Simulation summary

When the reaction Si(OH)(OtBu)3 → Si(OtBu)3* + OH* (Si(OH)(OtBu)3 = tris(tert-butoxy)(hydroxy)silane) on bare Cu(111) (1.48 nm² cell) is calculated with rev-vdW-DF2//r2SCAN+rVV10 (remark: r2SCAN+rVV10 missed its lab check on barriers), the activation barrier (from the adsorbed state) is 1.62 eV and the transition-state energy (relative to the separated reactants) is 0.68 eV.
When the reaction [C4H9S]* + Hf(NMe2)4 → NMe2* + [C4H9S]Hf(NMe2)3 (Hf(NMe2)4 = tetrakis(dimethylamido)hafnium) at a full inhibitor layer of butanethiol (bound by BuSH → C4H9S* + H*; 4.4 per nm²) on bare NiSi(010), in the setting Pnma, whose b is the shortest axis (1.13 nm² cell) is calculated with optB88-vdW//r2SCAN+rVV10 (remark: not checked against measurements; crowded by its periodic images; from a constrained structure, not a true saddle; the slab has a lower form), the activation barrier (from the adsorbed state) is 4.35 eV.
When the reaction Ge-H* + MoOCl4 → Ge-Cl* + MoHOCl3 on Si0.5Ge0.5(100) carrying OH on the Si and H on the Ge of each dimer, alternately on either side of the row (1.22 nm² supercell) is calculated with optB88-vdW//r2SCAN+rVV10 (remark: r2SCAN+rVV10 missed its lab check on barriers; an electron probably moves on adsorption; one random arrangement of the alloy), the activation barrier (from the adsorbed state) is 1.02 eV.
When the reaction Si-H* + Hf(OtBu)4 → Si-OtBu* + HfH(OtBu)3 (Hf(OtBu)4 = tetrakis(tert-butoxo)hafnium) on 4H-SiC(0001), with one H on each top Si atom (1.56 nm² cell) is calculated with r2SCAN+rVV10 (remark: this method missed its lab check on barriers; a lower path may exist; on the hexagonally stacked one of this polytype's two terraces), the activation barrier (from the adsorbed state) is 2.96 eV and the transition-state energy (relative to the separated reactants) is 2.28 eV.
When the reaction HfCl4 → HfCl3* + Cl* (opening one of the surface's Si-O bonds) on OCH3-terminated α-cristobalite SiO2(101) (4.9 OCH3/nm²) (1.63 nm² supercell) is calculated with ωB97M-V//r2SCAN+rVV10 (remark: r2SCAN+rVV10 missed its lab check on barriers; a higher saddle may lie on the way), the activation barrier (from the adsorbed state) is 1.71 eV and the transition-state energy (relative to the separated reactants) is 0.49 eV.
When the reaction O-H* + MoO2(acac)2 → O-MoO2(acac)* + Hacac (MoO2(acac)2 = bis(acetylacetonato)dioxomolybdenum) at a full inhibitor layer of acetylacetone (enol) (bound by Hacac + OH* → C5H7O2* + H2O; 3.6 per nm²) on a-Al2O3 with a surface OH coverage of 7.2 per nm² (1.11 nm² supercell) is calculated with rev-vdW-DF2//r2SCAN+rVV10 (remark: not checked against measurements; crowded by its periodic images; one patch of a glass that a learned potential made; the slab has a lower form), the activation barrier (from the adsorbed state) is 2.56 eV.
We ran optB88-vdW//r2SCAN+rVV10 on the reaction MoH(C5H5)2* + H2 → MoH2(C5H5)2* + H* (with that H on an atom that held the fragment) on TiN(111), with a full layer of O in the places of the next N, and H on one O in three, carrying the product of O-H* + MoCp2H2 → O-MoH(C5H5)2* + H2 (0.93 nm² supercell) (remark: not checked against measurements; a structure isn't fully relaxed; the precursor's own reaction is doubtful; the reference surface relaxed to a lower form) and found that its activation barrier (from the adsorbed state) is 1.00 eV and its transition-state energy (relative to the separated reactants) is 0.87 eV.
When the reaction Hf(NMe2)4 → Hf(NMe2)3* + NMe2* (Hf(NMe2)4 = tetrakis(dimethylamido)hafnium) on Ru(0001) slab carrying a complete H adlayer in the fcc hollows (1.01 nm² supercell) is calculated with r2SCAN+rVV10 (remark: this method missed its lab check on barriers; from a constrained structure, not a true saddle), the activation barrier (from the adsorbed state) is 0.68 eV and the transition-state energy (relative to the separated reactants) is -0.49 eV.